Calculated properties

Task: estimate the PBEsol result for Ga<sub>8</sub>NAs<sub>4</sub>Sb<sub>3</sub> (space group #160).
Answer: formation enthalpy -0.1 eV/atom

Task: estimate the HSE06 result for PuSn3 (space group Pm-3m) (remark: not the ground state).
Answer: bulk modulus B<sub>0</sub> 65 GPa